Calculated properties

According to HSE06+D3(BJ), the neutral S vacancy (V_S) (site 2 of 2) in ZrSSe [No. 31] (24-atom simulation cell, with respect to the elemental phases) (remark: doubtful: it includes the strain energy of another functional's geometry) has a defect formation energy of 4.57 eV.

According to DFT (r2SCAN), a neutral P-on-Al antisite (P_Al) (site 2 of 3) in GaAl3PSb3 [No. 160] (32-atom simulation cell, with respect to the elemental phases) has a defect formation energy of 2.03 eV.